the third transition state in the aqueous cleavage of the Si-Ge bond of SiH₂(OH)-GeH₃ (a cluster model of SiGe) by water (helped by NH₃) (3 further explicit waters, etchant at 1 mol/L, associative path; at this point: H transfer) was studied in ωB97M-V/SMD//B3LYP-D4, where its intrinsic atomic orbital charge on the central Si equals 1.34 e and its intrinsic atomic orbital charge on the leaving Ge equals -0.09 e.

Within ωB97M-V/SMD//B3LYP-D4, the second intermediate in the aqueous oxidation of the Si-Si bond of Si(OH)2-Si on an edge of a ten-atom cage cut from silicon and capped with H, as on a (100) face (a cluster model of silicon) by H2O2 with F⁻ (3 further explicit waters, etchant at 1 mol/L, its parts already together, multistep oxidation; at this point: with the bond broken and a new group on the center) is found to have an intrinsic atomic orbital charge on the central Si of 1.60 e, an intrinsic atomic orbital charge on the leaving Si of -0.41 e and a Si-F Wiberg bond order (new bond) of 0.61.